HSE06 run on weberite strontium pyroantimonate, carriers: electrons (remark: or more) finished: least vertical distance from the electrons' band to the next, near its edge, in HSE06 = 3 eV